| formula | symmetry | theory | elastic shear modulus [GPa] | tensile modulus [GPa] | Poisson's ratio ν | ρ_calc [g/cc] | B [GPa] | universal elastic anisotropy (AU) | experiment |
|---|---|---|---|---|---|---|---|---|---|
| elemental rhodium | R-3m, #166 | r2SCAN | 128 | 334 | 0.30 | 12.4 | 282 | 0.32 | Rh (cubic, Fm-3m): density = 12.4 g/cm³; Rh (fcc, Fm-3m): shear modulus = 150 GPa (293 K), Young's modulus = 380 GPa, Poisson's ratio = 0.26 (293 K), bulk modulus = 280 GPa (298 K, annealed) |
| C14H12B2O4 | P2_1/c, #14 | r2SCAN+rVV10 | 14.0 | 35.1 | 0.26 | 1.45 | 12.7 | 15 | - |
| BaZn2O3 | Immm, #71 | r2SCAN | 55.7 | 146 | 0.31 | 6.59 | 128 | 0.61 | - |
| BaScTe2F | P4/mmm, #123 | r2SCAN+rVV10 | 34.4 | 85.6 | 0.25 | 5.42 | 55.9 | 0.40 | - |
| Y3BeCrS7 | P6_3, #173 | r2SCAN | 41.6 | 101 | 0.22 | 3.82 | 58.7 | 0.06 | - |
| Zr2MnIr3 | R-3m, #166 | r2SCAN | 107 | 276 | 0.29 | 13.7 | 220 | 0.29 | - |
| BaRhGa4 | Pmma, #51 | r2SCAN | 30.1 | 77.1 | 0.28 | 6.79 | 56.9 | 0.62 | - |
| Zr4Rh3Ge | Pm | r2SCAN | 42.7 | 117 | 0.37 | 8.36 | 150 | 1.2 | - |